Computed values

amorphous SiO2 with 4.1 OH/nm², dichlorodimethylsilane adsorbed, 1.45 nm² periodic slab model | r²SCAN+rVV10 (remark: one patch of a glass that a learned potential made; the slab has a lower form) | shortest distance from the molecule's Cl to the surface's H: 2.38 Å | net charge of the adsorbed molecule by Bader charge analysis: 0.03 e